Calculated properties

Compound & Symmetry & Theory & V/N [Å³ per atom] \\
\hline
BaAg2AlS4 & I-42m & HISS & 22.8 \\